Simulation summary

Ga2TeSe, sheet, in-plane strain: +1%, biaxial by DFT-PBEsol (remark: without LO-TO splitting) -> highest-frequency Γ mode without LO–TO splitting 293 1/cm
Ga4P2AsSb in Cm, monoclinic by GFN1-xTB (tight binding) (remark: without LO-TO splitting) -> highest-frequency Γ mode without LO–TO splitting 315 1/cm
FePd3 in C2/m, monoclinic by EAM (force field) (remark: without LO-TO splitting) -> highest-frequency Γ mode without LO–TO splitting 233 1/cm
Mn2Fe in P-3m1, trigonal by DFT-PBE (remark: doubtful; without LO-TO splitting) -> highest-frequency Γ mode without LO–TO splitting 277 1/cm